PBEsol predicts that P21/c HfO2 with 12.5% of the cations replaced by Ce (fully relaxed, single Hf28Ce4O64 SQS) has a tr(ε^S)/3 (static, relative) of 20.1, an ε_min^S (static, smallest principal value) of 17.1, a second-largest principal static permittivity at constant strain of 20.5 and a largest principal static ε_r at constant strain of 22.7.
r2SCAN predicts that polar orthorhombic (Pca21) ZrO2 with Al on 6.25% of the cation sites, Gd on 6.25% of the cation sites and compensating vacancies on 3.12% of the O sites (stress-free, one quasi-random Zr28Al2Gd2O62 cell) (remark: a more distorted form of the stress-free polar phase is lower) has a tr(ε^S)/3 (static, relative) of 26.5, an ε_a at fixed strain (static, long axis) of 20.5, a clamped static relative permittivity along b of 28.8 and a polar-axis (c) static dielectric constant, strain-clamped of 30.4.
HSE06 predicts that monoclinic (P21/c) Hf0.5Zr0.5O2 with Bi on 18.8% of the cation sites and compensating vacancies on 4.69% of the O sites (stress-free, one quasi-random Hf13Zr13Bi6O61 cell) has a tr(ε^S)/3 (static, relative) of 21.1, an ε_min^S (static, smallest principal value) of 18.4, a second-largest principal static permittivity at constant strain of 20.9 and a largest principal static ε_r at constant strain of 23.9.
r2SCAN gives tetragonal P42/nmc HfO2 with Ba substituting 3.12% of the cation sites and charge-compensating vacancies on 1.56% of the O sites (on a (001) polar-phase template at -1% epitaxial strain, in its own energetically favored orientation, one Hf31BaO63 quasirandom configuration) (remark: the same calculation in r2SCAN+rVV10 missed its lab check; the tetragonal cell is distorted, and is tetragonal only on average) a tr(ε^S)/3 (static, relative) of 34.5, a static ε^S_33 in the film frame, with the fourfold axis in the film plane of 34.3, an ε_min^S (static, smallest principal value) of 25.6, a second-largest principal static permittivity at constant strain of 32.1 and a largest principal static ε_r at constant strain of 45.6.
LDA predicts that ZrO2, tetragonal, S.G. P42/nmc, cation sites 9.38% Al and 9.38% V (fully relaxed, single Zr26Al3V3O64 SQS) (remark: the same calculation in r2SCAN+rVV10 missed its lab check; the tetragonal cell is distorted, and is tetragonal only on average; the cell is held, and may deform if free; linear only in small fields) has a tr(ε^S)/3 (static, relative) of 37.7, an ε_min^S (static, smallest principal value) of 20.8, a second-largest principal static permittivity at constant strain of 40.2 and a largest principal static ε_r at constant strain of 52.3.
PBEsol predicts that the P21/c monoclinic phase of ZrO2 with Ga dopants at 6.25% of cation sites and charge-neutralizing O vacancies at 1.56% of sites (on a (001) polar-phase template at -2% epitaxial strain, in its own energetically favored orientation, one Zr30Ga2O63 quasirandom configuration) (remark: not checked against measurements) has a tr(ε^S)/3 (static, relative) of 19.8, an out-of-plane static dielectric constant (constant strain, long axis parallel to the film normal, twofold axis perpendicular to it) of 17.0, an average high-frequency dielectric constant ε_∞ of 5.27, an ε_min^S (static, smallest principal value) of 16.6, a second-largest principal static permittivity at constant strain of 20.9 and a largest principal static ε_r at constant strain of 22.0.
LDA gives tetragonal P42/nmc Hf0.75Zr0.25O2 with Ga substituting 6.25% of the cation sites and charge-compensating vacancies on 1.56% of the O sites (fully relaxed, single Hf23Zr7Ga2O63 SQS) (remark: the same calculation in r2SCAN+rVV10 missed its lab check; the tetragonal cell is distorted, and is tetragonal only on average; the cell is held, and may deform if free; functionals disagree widely) a tr(ε^S)/3 (static, relative) of 31.1, an ε_min^S (static, smallest principal value) of 20.1, a second-largest principal static permittivity at constant strain of 30.1 and a largest principal static ε_r at constant strain of 43.0.
r2SCAN+rVV10 predicts that Sn-doped tetragonal HfO2 (P42/nmc) with 6.25% of the cation sites substituted (on a (111) polar-phase template at 0% epitaxial strain, in its own energetically favored orientation, one Hf30Sn2O64 quasirandom configuration) (remark: this method missed its lab check; the tetragonal cell is distorted, and is tetragonal only on average) has a tr(ε^S)/3 (static, relative) of 56.4, a clamped static out-of-plane κ for a fourfold axis about 55° to the film normal of 60.2, an ε_min^S (static, smallest principal value) of 17.1, a second-largest principal static permittivity at constant strain of 71.3 and a largest principal static ε_r at constant strain of 80.7.
LDA gives monoclinic (P21/c) ZrO2 (clamped to the polar phase's (101) plane at +2% biaxial strain, in its own lowest orientation) (remark: not checked against measurements) a tr(ε^S)/3 (static, relative) of 20.0, a static permittivity normal to the film (at fixed strain, with its long axis at about 45° to the film's normal, its twofold axis in the film's plane and the normal within its obtuse angle) of 21.6, an average high-frequency dielectric constant ε_∞ of 5.46, an ε_min^S (static, smallest principal value) of 18.1, a second-largest principal static permittivity at constant strain of 19.6 and a largest principal static ε_r at constant strain of 22.4.
LDA predicts that the P21/c monoclinic phase of HfO2 with Be dopants at 3.12% of cation sites and charge-neutralizing O vacancies at 1.56% of sites (on a (111) polar-phase template at +2% epitaxial strain, in its own energetically favored orientation, one Hf31BeO63 quasirandom configuration) (remark: not checked against measurements) has a tr(ε^S)/3 (static, relative) of 18.4, a clamped out-of-plane static dielectric constant, long axis tilted ~55° and 2-fold axis ~55° from the film normal, the normal lying within the obtuse angle of 18.6, an average high-frequency dielectric constant ε_∞ of 5.06, an ε_min^S (static, smallest principal value) of 16.0, a second-largest principal static permittivity at constant strain of 19.2 and a largest principal static ε_r at constant strain of 19.9.
LDA gives perovskite SrTiO3 ((111) film clamped to the lattice of SrMoO3, space group P1, pseudocubic axes a ≤ b ≤ c, single domain at 0 K and fixed strain) (remark: the same calculation in r2SCAN+rVV10 missed its lab check; a very soft mode makes the permittivity uncertain normal to the film; functionals disagree over twofold along one direction; functionals give different space groups; the cell is polar, so this may be a frozen ferroelectric's response; omits the quantum motion that keeps real SrTiO3 non-polar) an isotropic average of the static dielectric tensor of 520, a static dielectric constant perpendicular to the film of 366, a zero-frequency relative permittivity along a of 249, a static dielectric constant along b of 920 and a static dielectric constant along c of 382.
r2SCAN gives HfO2:Sm (Pca2₁, 18.8% cation-site substitution, 4.69% of O sites vacant for charge balance) (fully relaxed, single Hf26Sm6O61 SQS) (remark: the polar phase is strongly distorted) a tr(ε^S)/3 (static, relative) of 24.9, an ε_a at fixed strain (static, long axis) of 21.7, a clamped static relative permittivity along b of 24.7 and a polar-axis (c) static dielectric constant, strain-clamped of 28.3.